DFT results

With DFT-r2SCAN, we obtain for carbon segregated at the Ru(0001)∥N-terminated WC-type TaN(0001) coincidence interface (areal solute density 1/1.01 nm⁻², commensurate 16:13 surface cells, θ = 13.9°, ε(TaN) = 2.2%, 2.2%) (remark: not checked against measurements; an idealized interface, with no sites tried inside the TaN) an impurity segregation energy at the preferred site with respect to an interstitial position in bulk Ru (negative = exothermic) of -0.62 eV.
Calculations on the O-doped (101̄2)[12̄10] symmetric tilt GB in hcp Ru (substitutional at a Ru site 2.6 Å from the GB plane, one solute per 0.69 nm²) with DFT-r2SCAN (remark: this method missed its lab check) yield an energy of the segregated solute minus that of the solute on an interstitial site in bulk Ru of -0.45 eV.
Calculations on N segregant at the Ti-terminated Ru(0001)/TiN(111) coincidence interface (lowest-energy interstitial position, area per solute 1.01 nm², commensurate at 16:13 surface cells, twist angle of 13.9°, in-plane strains of 0.3% and 0.3% in TiN) with DFT-r2SCAN (remark: not checked against measurements; an idealized interface, with no sites tried inside the TiN) yield an energy of the segregated solute minus that of the solute on an interstitial site in bulk Ru of -3.03 eV.
Calculations on interfacial N at coincident Ru(0001)/3C-SiC(111) (Si-terminated) (areal solute density 1/0.76 nm⁻², commensurate 4:3 surface cells, θ = 30°, ε(SiC) = 1.4%, 1.4%) with DFT-r2SCAN (remark: not checked against measurements; an idealized interface, with no sites tried inside the SiC) yield an impurity segregation energy at the preferred site with respect to an interstitial position in bulk Ru (negative = exothermic) of -1.92 eV.
With DFT-PBEsol, we obtain for H at the coincidence-site interface formed by Ru(0001) and wurtzite-type AlN(0001̄) with N termination (areal solute density 1/0.76 nm⁻², commensurate 4:3 surface cells, θ = 30°, ε(AlN) = 0.5%, 0.5%) (remark: not checked against measurements; an idealized interface, with no sites tried inside the AlN) an impurity segregation energy at the preferred site with respect to an interstitial position in bulk Ru (negative = exothermic) of 0.03 eV.
Calculations on H at the coincidence interface of Ru(0001) with β-Si3N4(0001) (one solute atom per 1.58 nm², matched at 25:3 surface cells, rotated by 30°, Si3N4 strained by 2.6% and 2.6%) with DFT-PBEsol (remark: not checked against measurements; an idealized interface, with no sites tried inside the Si3N4) yield an impurity segregation energy at the preferred site with respect to an interstitial position in bulk Ru (negative = exothermic) of -0.64 eV.
With RPBE, we obtain for C at the Ru(0001)/Ti(0001) coincidence interface (area per solute 1.01 nm², surface cell ratio 16:13, relative rotation 13.9°, residual Ti strain 2.2% / 2.2%) (remark: not checked against measurements; an idealized interface, with no sites tried inside the Ti; a lower, rearranged form isn't counted) an impurity segregation energy at the preferred site with respect to an interstitial position in bulk Ru (negative = exothermic) of -1.88 eV.
Calculations on B at the coincidence-site-lattice interface Ru(0001)/bcc Ta(110) (area per solute 0.76 nm², surface cell ratio 6:5, relative rotation 19.5°, residual Ta strain 0.2% / -1.8%) with RPBE (remark: not checked against measurements; an idealized interface, with no sites tried inside the Ta) yield an impurity segregation energy at the preferred site with respect to an interstitial position in bulk Ru (negative = exothermic) of -1.04 eV.
Calculations on N at the coincidence interface of Ru(0001) with O-terminated α-quartz SiO2(0001) (one solute atom per 0.82 nm², matched at 13:4 surface cells, rotated by 13.9°, SiO2 strained by -0.9% and -0.9%) with RPBE (remark: not checked against measurements; an idealized interface, with no sites tried inside the SiO2) yield an impurity segregation energy at the preferred site with respect to an interstitial position in bulk Ru (negative = exothermic) of -1.83 eV.